[DFT (PBEsol)] ordered Ca0.5Ba0.5ZrO3 (space group Amm2, no. 38): ΔHf = -3.4 eV atom⁻¹
[DFT (PBE)] Co4Al3Fe (space group Im-3m, no. 229): ΔHf = -0.5 eV atom⁻¹